We ran DFT-r2SCAN on TiNb₂Cu (space group P4mm) and found that its compression modulus is 150 GPa.
We ran DFT-r2SCAN on Ca₂Co₅B₄ (space group Fmmm) and found that its ρλ figure of merit along the worst transport axis is 19.4 ×10⁻¹⁶ Ω m² and its transport spin polarization Pt is -4 %.
When GdYPt₄Sn₂ (space group P6̄m2) is calculated with DFT-r2SCAN, the 5d-projected electron count per Gd site in the occupied bands is 2.1, the Gd 5d-band center vs. EF (occupied states) is -2.90 eV, the 4f-projected electron count per Gd site in the occupied bands is 7.1, the Gd 4f-band center vs. EF (occupied states) is -5.00 eV, the 4d-projected electron count per Y site in the occupied bands is 2.0 and the Y 4d-band center vs. EF (occupied states) is -2.88 eV.
When Pd₂PtAg₅ (space group Pbam) is calculated with DFT-r2SCAN, the ΔEf is -0.05 eV per atom.
When Sr₂PdCu₃Sb₄ (space group P4̄m2) is calculated with DFT-r2SCAN, the nearest-neighbour bond length d(Cu–Sb) is 2.57 angstrom, the nearest-neighbour bond length d(Pd–Sb) is 2.69 angstrom and the nearest-neighbour bond length d(Sr–Pd) is 3.43 angstrom.
We ran r2SCAN+rVV10 on USnTe₄ (space group Cmc2₁) and found that its hole effective mass along [010] is 0.66 mₑ, its hole effective mass along [001] is 0.78 mₑ and its mh* along a is 1.3 mₑ.
We ran DFT-r2SCAN on Mg₇Au₂In (space group I4/mmm) and found that its volume is 21.7 Å3/atom.
When RbZr2Se6 (space group Immm) is calculated with r2SCAN+rVV10, the λ at the reflectance dip is 440 nm and the reflectivity at the dip is 26 %.
We ran DFT-r2SCAN on WCr5 (space group Cmmm) and found that its total magnetic moment per atom is 0.02 μB per atom.
We ran DFT-r2SCAN on La₄NiRh₃ (space group Pmm2) and found that its density of states at the Fermi level is 0.42 per eV per atom.
When Li₂SrPuBr₈ (space group P1̄) is calculated with r2SCAN+rVV10, the mh* (22° from a) is 1.8 mₑ, the hole effective mass at 22° from [11̄0] is 8.9 mₑ and the hole effective mass at 18 degrees from the direction perpendicular to the ab plane is 11 mₑ.
We ran DFT-HSE06 on Ba₃GaSb₃ (space group Pnma) and found that its calculated smallest direct gap is 0.83 eV, its calculated band gap with SOC is 0.61 eV and its calculated smallest direct gap including spin–orbit coupling (SOC) is 0.61 eV.
When RbRe₂O₂F₉ (space group P2/c) is calculated with DFT-HSE06, the largest magnitude of the magnetisation integrated over one Re-centred atomic sphere is 0.36 μ_B.
We ran DFT-r2SCAN on SrLa₂Mg (space group Immm) and found that its Im ε_inter at ħω = 3 eV is 7.5 and its Im ε_inter at ħω = 5 eV is 2.6.
When Hf₄GaC₂P (space group P6̄m2) is calculated with DFT-r2SCAN (remark: metallic, and in good metals electrons carry most of the heat), the Pugh ratio (K/G) is 1.42, the longitudinal wave velocity is 5.38 km s⁻¹, the vt is 3.25 km s⁻¹, the average elastic wave velocity vm is 3.59 km s⁻¹, the Debye temperature TD is 427 K and the minimal lattice thermal conductivity (k_min) is 1.1 W/m-K.
We ran DFT-r2SCAN on Cu₂GeSe₂S (space group Cmc2₁) and found that its electron effective mass mn* (density of states) is 0.090 mₑ, its effective DOS Nc (T = 300 K) is 6.8e+17 per cm³, its CB1–CB2 separation is 0.64 eV, its effective hole mass is 1.3 mₑ, its density of states effective mass of holes is 2.4 mₑ and its valence-band effective DOS at 300 K is 9.4e+19 per cm³.
When Ti₂Pd₃Au₂ (space group C2/m) is calculated with DFT-r2SCAN, the elastic stiffness C46 is 1.8 GPa.
We ran r2SCAN+rVV10 on C15H8OCl4 (space group P1) and found that its electron effective mass is 5.50 mₑ.
When LaAu4In (space group F-43m) is calculated with DFT-r2SCAN, the real part of the dielectric function at 633 nm is -11 and the absorptive part ε2 of the complex permittivity for 633 nm light is 20.
When Ba2FeSbO6 (space group Fm-3m) is calculated with r2SCAN+U shifted to the HSE06 gap, the direct-transition absorption onset at α = 10 × 10⁴ cm⁻¹ is 3.77 eV, the direct-transition absorption coefficient α(589 nm) is 0.00 per μm and the limiting efficiency of a 0.5-micrometre-thick solar cell based on the direct absorption spectrum is 1.0 %.
When Mg2CuAl (space group P63/mmc) is calculated with DFT-r2SCAN, the compression modulus is 68 GPa.
When Sr₃NiTc₂O₉ (space group P3̄m1) is calculated with r2SCAN+U, the volume is 12.2 Å3/atom.
We ran r2SCAN+rVV10 on C₈H₉F₂N₃O₄ (space group P2₁) and found that its energy above the hull (EAH) is 304 meV atom⁻¹, its cohesive energy is 4.73 eV per atom and its theoretical density is 1.83 g/cm3.
When K₂ZnSiTe₄ (space group I4̄2m) is calculated with r2SCAN+rVV10, the energy above the hull (EAH) is 0.0 meV atom⁻¹, the cohesive energy is 3.03 eV per atom, the theoretical density is 4.56 g/cm3 and the ΔHf (incl. SOC) is -0.730 eV per atom.
We ran DFT-r2SCAN on DyRh₃Si₂ (space group P6/mmm) and found that its Im ε_inter at ħω = 0.5 eV is 35, its Im ε_inter at ħω = 0.75 eV is 35, its Im ε_inter at ħω = 1 eV is 39, its Im ε_inter at ħω = 1.25 eV is 22, its Im ε_inter at ħω = 1.5 eV is 18 and its Im ε_inter at ħω = 2 eV is 17.
We ran r2SCAN shifted to the HSE06 gap on Ca₂AgPuO₆ (space group C2/m) and found that its calculated optical absorption onset relative to Eg is 0.09 eV, its direct-transition absorption onset at α = 10 × 10⁴ cm⁻¹ is 1.80 eV, its direct-transition absorption coefficient α(589 nm) is 19 per μm and its limiting efficiency of a 0.5-micrometre-thick solar cell based on the direct absorption spectrum is 26.5 %.
We ran r2SCAN+rVV10 on Tl₂CaGeBr₆ (space group R3) and found that its ΔEf is -1.21 eV per atom.
When Mg5NiAg6 (space group Immm) is calculated with DFT-r2SCAN, the L* (CIELAB colour) is 87, the CIELAB red-green coordinate a* is 6, the yellowness (b*) is -1 and the CIELAB chroma C* is 6.
When KInBrCl (space group P4mm) is calculated with DFT-HSE06, the calculated smallest direct gap is 2.05 eV and the calculated band gap with SOC is 2.02 eV.
When Ag₃SbCl₈ (space group C222) is calculated with r2SCAN+rVV10, the mh* along a is 0.63 mₑ, the hole effective mass along [001] is 1.4 mₑ and the hole effective mass along [010] is 14 mₑ.
When holmium scandate (space group Pnma) is calculated with DFT-r2SCAN, the nearest-neighbour bond length d(Sc–O) is 2.07 angstrom and the nearest-neighbour bond length d(Ho–O) is 2.21 angstrom.
We ran DFT-r2SCAN on Ag₄Au₈Si (space group Pmm2) and found that its ρλ figure of merit along the worst transport axis is 21.9 ×10⁻¹⁶ Ω m².